crystal  system  method  remark  result
Rh boundary self-diffusion along the Σ5 (210)[001] symmetrical tilt GB in fcc Rh  -  PBEsol  the same calculation in r2SCAN missed its lab check  Rh vacancy migration energy along [001] 1.02 eV; Rh vacancy migration energy along [12̄0] 1.38 eV; E_m^SIA along [001] for Rh 0.84 eV; E_m^SIA along [12̄0] for Rh 1.24 eV
Rh self-diffusion along the coincidence interface of Rh(111) with Ta-terminated WC-type TaN(0001)  16:13 coincidence cell, rotation angle 13.9°, TaN strained by 1.5% and 1.5%  r2SCAN  this method missed its lab check; an idealized interface  Rh vacancy migration energy along [1̄01] 1.39 eV; Rh vacancy migration energy along [12̄1] 1.39 eV; E_m^SIA along [1̄01] for Rh 0.89 eV; E_m^SIA along [12̄1] for Rh 0.89 eV